Simulation summary

Boltzmann equation in r2SCAN predicts that AgAuO2 (No. 14) has a coherence fraction κC/(κP + κC) at 300 K from r2SCAN BTE calculations of 1.86 %, a ratio of maximum to minimum directional lattice thermal conductivity at 300 K from the Boltzmann transport equation with the r2SCAN functional of 1.61, a κ_lat along the lowest-conductivity axis (T = 300 K, r²SCAN) of 5.59 W/m·K, a r2SCAN Boltzmann-equation mean phonon linewidth relative to frequency at 300 K of 1.32 % and a mean κ_lat at T = 300 K obtained by solving the phonon Boltzmann equation with r2SCAN force constants of 6.75 W/m·K.